Ca₃PtTl (Pmc2₁) by DFT-r2SCAN => formation energy from the elements -0.6 eV/atom
LaMgGa (P6̄2m) by DFT-r2SCAN => formation energy from the elements -0.5 eV/atom